HfCoGe (space group Pnma), +1.5% uniaxial strain along [010], other dimensions held | BEEF-vdW | average DOS within approximately ±0.4 eV of the Fermi level 0.750 states/eV per atom | E_strain 2.631 meV/atom | applied uniaxial stress (σ > 0 for tension) 3.606 GPa
La2CuO4 (space group Cmce), +2% biaxial strain in the (001) plane | WC | average DOS within approximately ±0.4 eV of the Fermi level 0.157 states/eV per atom
Ga₆BP₆Sb (space group R3m) | DFT (PBEsol) | average DOS within approximately ±0.4 eV of the Fermi level 0.104 states/eV per atom
InMn₄NiSe₈ (space group F-43m) | vdW-DF2 (remark: doubtful) | average DOS within approximately ±0.4 eV of the Fermi level 0.579 states/eV per atom | spin polarisation near the Fermi level 51.70 % | largest local spin magnetic moment μ_spin 3.777 μ_B
CuGa4MnSe8 (space group R3m) | r2SCAN meta-GGA | average DOS within approximately ±0.4 eV of the Fermi level 0.167 states/eV per atom | spin polarisation near the Fermi level 78.50 % | largest local spin magnetic moment μ_spin 4.050 μ_B
TaWMo₂S₈ (space group Cm), -3.6% biaxial strain in the (100) plane, other dimensions held | rev-vdW-DF2 | average DOS within approximately ±0.4 eV of the Fermi level 0.315 states/eV per atom | E_strain 43.98 meV/atom | half-trace of the in-plane stress tensor (compression negative) -11.36 GPa
HfTi₂PdNi₃P₄ (space group Pm), at 2 GPa | MS-B86bl | average DOS within approximately ±0.4 eV of the Fermi level 0.338 states/eV per atom
MoW₃Rh₈ (space group Cm), Cm order | BEEF-vdW | average DOS within approximately ±0.4 eV of the Fermi level 0.766 states/eV per atom